DFT results

compound  space group  functional  remark  computed bandgap [eV]
Cs$_{3}$Tm$_{3}$NpS$_{8}$  #166  DFT-HSE06  4f levels left out  2.9
Tm$_{6}$SbO$_{12}$  #148  DFT-HSE06  4f levels left out  0.0
SrHgNiF$_{6}$  #163  DFT-HSE06  -  4.1
RaMgS$_{2}$  #59  DFT-HSE06  -  3.4
C$_{24}$H$_{40}$N$_{2}$O$_{4}$  #2  DFT-HSE06  -  4.9
Sr$_{7}$H$_{12}$Cl$_{2}$  #174  DFT-HSE06  -  5.0
ScZrAg  #63  DFT-r2SCAN  -  0.0
Tl2BaNbBr8  P2/m  DFT-HSE06  -  1.7